compound; case; functional; remark; Arrhenius activation energy of the reaction from the adsorbed state at 250 °C [eV]; log10 of the rate constant from the adsorbed state in s⁻¹ at 250 °C; log10(k_−1/s⁻¹) for the reverse step at 250 °C; log10 γ (γ = reaction probability per collision) at 250 °C
amorphous SiO2 with 4.1 OH/nm²; "reaction [CO2]H* + RuO4 → [CO2]ORuO2(OH)* at a full inhibitor layer of HCOOH (bound by HCOOH + OH* → CHO2* + H2O; 4.1 per nm²), at a gas pressure of 10 Pa, in a 1.45 nm² simulation cell"; transition-state theory on optB88-vdW//r2SCAN+rVV10; "not checked against measurements; an unconfirmed saddle; one patch of a glass that a learned potential made; the slab has a lower form; with estimated vibrations"; 0.76; 3.7; -7.6; -5.6